| Formula | Case | Functional | Remark | Bond-averaged Br-Hf ICOHP for added Br atoms with Hf coordination number 2 [eV] | ICOBI bond index of the Br–Hf bonds, averaged over added Br with Hf coordination number 2 |
|---|---|---|---|---|---|
| hydroxylated m-HfO$_{2}$($\bar{1}$11) (2.3 terminal and 2.3 bridging OH nm⁻²) after exchange of 3.1 OH nm⁻² for Br | A = 1.31 nm² per surface cell | r2SCAN+rVV10 | from a provisional projection | -2.45 | 0.43 |